Formula  Space group  System  Method  Remark  Result  experimental value
Ba$_{2}$CuWSe$_{6}$  I4/m, #87  -  PET-OMat-S (machine-learned potential)  -  compression modulus 45 GPa  -
ScTaO4  Pmn21  -  PBE  -  effective mass of electrons 0.90 m₀  -
Co$_{2}$PdNi$_{4}$  R-3m, #166  -  EAM (force field)  without LO-TO splitting  highest optical phonon frequency at Γ 308 cm-1  -
RbN$_{3}$ (rubidium azide)  P4/mmm, #123  -  LDA  -  calculated lowest direct bandgap 3.592 eV  -
Cu$_{2}$InAlO$_{4}$  C2/m, #12  -  PBE+U  -  effective mass of electrons 0.42 m₀  -
CaZn$_{3}$O$_{4}$  Amm2, #38  -  PBE  without LO-TO splitting  highest optical phonon frequency at Γ 562 cm-1  -
Al$_{5}$PAs$_{4}$  I-4, #82  -  MACE-MPA-0 (machine-learned potential)  without LO-TO splitting  highest optical phonon frequency at Γ 382 cm-1  -
Ge$_{9}$C  Imm2, #44  -  PET-OMat-S (machine-learned potential)  without LO-TO splitting  highest optical phonon frequency at Γ 596 cm-1  -
In$_{5}$AlN$_{4}$P$_{2}$  Cm, #8  under uniaxial strain of +2.4% in the [100] direction  MACE-MPA-0+D3(BJ) (machine-learned potential)  -  cell volume per atom 17.3 Å³ per atom  -
In$_{5}$AlAs$_{6}$  Cm, #8  -  MACE-MPA-0 (machine-learned potential)  -  θ$_{D}$^el 227.9 K  -
GeBi$_{2}$Te$_{4}$  I-4m2, #119  -  PBEsol  -  lattice parameter a 6.126 Å; lattice parameter c 12.03 Å; crystallographic density D$_{x}$ 7.365 g/cm³; average nearest-neighbour interatomic distance 2.997 Å  GeBi2Te4 (hexagonal, R-3m): density 7.54 g/cm³
GeSe (germanium monoselenide)  -  nanosheet, uniaxially strained by +2.25% along a shortest lattice vector, transverse dimensions unchanged  PBEsol  without LO-TO splitting  highest optical phonon frequency at Γ 239 cm-1  -